First-principles data

Crystal; System; Functional; Remark; ΔEB(Al 2p3/2) relative to the substrate line [eV]
bare AlN(10-10) surface; "surface Al atom (bonded to 3 N, and to Co of the adsorbate; 0.1 Å above the adsorbate-free surface's top heavy atom) beside reacted dicobalt hexacarbonyl tert-butylacetylene (rearranged), 0.59 nm⁻² coverage"; HSE06 ΔSCF on r2SCAN+rVV10 geometries; "its lab check passed, but had no case like this; other products may be lower"; 1.12